Computed values

Tricarbonyl(trimethylenemethane)ruthenium adsorbed on a full inhibitor layer of pinacolborane (bound by HBpin → BC6H12O2* + ½ H2; 2.5 per nm²) on Ru (0001), bare (1.57 nm² cell) was studied in transition-state theory on r2SCAN+rVV10 (remark: not checked against measurements; with estimated vibrations), where its log10 of the first-order rate constant for molecular desorption in s⁻¹ at 150 °C equals 12.9.

Within transition-state theory on rev-vdW-DF2//r2SCAN+rVV10, the reaction Hf(NEtMe)4 → HfC12H32N4(H)* (in which the surface's O-H bond parts, with what it took from the surface in brackets; Hf(NEtMe)4 = tetrakis(ethylmethylamido)hafnium) at a full inhibitor layer of acetylacetone (enol) (bound by Hacac + OH* → C5H7O2* + H2O; 3.3 per nm²) on amorphous HfO2 with 6.7 OH per 100 Å² of surface (1.19 nm² cell, gas at 10 Pa) (remark: not checked against measurements; a product has no bond to the surface, and might desorb; crowded by its periodic images; one patch of a glass that a learned potential made; the product can fall back, so it assumes a further step that takes 1 s; with estimated vibrations) is found to have a log10 of the net turnover frequency in s⁻¹ at 150 °C, neglecting competing reactions of -28.6, a log10 of the net turnover frequency in s⁻¹ at 250 °C, neglecting competing reactions of -26.6 and a log10 of the net turnover frequency in s⁻¹ at 350 °C, neglecting competing reactions of -25.3.

The reaction O-H* + RuCpEt(CO)2 → O-RuEt(CO)2* + CpH (RuCpEt(CO)2 = dicarbonyl(cyclopentadienyl)(ethyl)ruthenium) at a full inhibitor layer of bis(dimethylamino)dimethylsilane (bound by SiMe2(NMe2)2 + H* → SiC4H12N* + C2H7N; 2.1 per nm²), less one molecule per cell, on amorphous SiO2 with 4.1 OH per nm² (1.45 nm² cell, gas at 10 Pa) was studied in transition-state theory on optB88-vdW//r2SCAN+rVV10 (remark: not checked against measurements; one patch of a glass that a learned potential made; the reference layer relaxed to a lower form; the slab has a lower form; with estimated vibrations), where its log10 of the net turnover frequency in s⁻¹ at 150 °C, neglecting competing reactions equals -13.7, its log10 of the net turnover frequency in s⁻¹ at 250 °C, neglecting competing reactions equals -11.4 and its log10 of the net turnover frequency in s⁻¹ at 350 °C, neglecting competing reactions equals -9.9.

Within transition-state theory on optB88-vdW//r2SCAN+rVV10, SiH2I2 adsorbed on a full inhibitor layer of aniline (bound by aniline → C6H6N* + ½ H2; 2.7 per nm²), less one molecule per cell, on W (110), bare (1.48 nm² cell, gas at 10 Pa) (remark: not checked against measurements; with estimated vibrations) is found to have a log10 of the fractional coverage of physisorbed or chemisorbed intact molecules in equilibrium with the gas at 400 °C, not counting reactions of 0.0.

Within optB88-vdW//r2SCAN+rVV10, the reaction Si2Cl6 → Si(SiCl3)Cl2* + Cl* at a full inhibitor layer of aniline (bound by aniline → C6H6N* + ½ H2; 4.5 per nm²), less one molecule per cell, on bare TiN(100) surface (1.78 nm² cell) (remark: not checked against measurements; from a constrained structure, not a true saddle; the top may be a constrained point on the way into the layer) is found to have an ETS relative to the separated reactants of -0.14 eV and a ΔETS, inhibited minus uninhibited surface, each at its best site of 2.72 eV.

Within transition-state theory on optB88-vdW//r2SCAN+rVV10, the reaction MoF6 → MoF4* + F* + F* at a full inhibitor layer of aniline (bound by aniline → C6H6N* + ½ H2; 2.6 per nm²), less one molecule per cell, on bare Mo(110) (1.54 nm² cell, gas at 10 Pa) (remark: not checked against measurements; from a constrained structure, not a true saddle; with estimated vibrations) is found to have a log10 of the net turnover frequency in s⁻¹ at 250 °C, neglecting competing reactions of 4.2, a log10 of the net turnover frequency in s⁻¹ at 400 °C, neglecting competing reactions of 4.1 and a log10 of the net turnover frequency in s⁻¹ at 550 °C, neglecting competing reactions of 4.1.

Within rev-vdW-DF2//r2SCAN+rVV10, the reaction [C2H3O2]* + HfCp(OMe)3 → OMe* + [C2H3O2]Hf(C5H5)(OMe)2* (HfCp(OMe)3 = (cyclopentadienyl)trimethoxohafnium) at a full inhibitor layer of acetic acid (bound by AcOH → C2H3O2* + ½ H2; 6.7 per nm²) on bare Cu(111) (1.48 nm² cell) (remark: not checked against measurements; a product has no bond to the surface, and might desorb; a surface atom is drawn up, over an unknown barrier) is found to have an energy of the adsorbed products relative to the separated reactants of 1.33 eV.